AlGa3NAs3 in Pm, monoclinic was studied in r2SCAN+D4, where its E_form equals -0.42 eV per atom.
Within GGA-PBEsol, Zn4ScCa in Pmmm, orthorhombic is found to have a density of states within about 0.2 eV of the Fermi energy of 0.572 states/eV per atom.
SrInF6 in Fm-3m was studied in GGA-PBEsol, where its density of states within about 0.2 eV of the Fermi energy equals 2.143 states/eV per atom, its GH equals 11.43 GPa, its Hill-averaged Young's modulus equals 31.39 GPa, its C11 equals 100.9 GPa, its C12 equals 11.46 GPa and its C44 equals 2.24 GPa.
Within rVV10, ScBr2I in C2/m, monoclinic (at 2 GPa) (remark: without LO-TO splitting) is found to have an ω_max(Γ) of 267 cm-1.
LaAuSe2 in C2/m was studied in MACE-MPA-0 (machine-learned potential), where its average volume per atom equals 31.8 A^3/atom.
Sr2MgZn in Cmmm was studied in r²SCAN, where its density of states within about 0.4 eV of the Fermi energy equals 0.758 states/eV per atom.
Within HSE06+D3(BJ), Sb2OSe2 in C2/m, monoclinic is found to have a calculated bandgap energy of 1.26 eV.
Within PET-MAD-S 1.6 (machine-learned potential), Zn3SeTe2 in P63mc (remark: without LO-TO splitting) is found to have an ω_max(Γ) of 232 cm-1.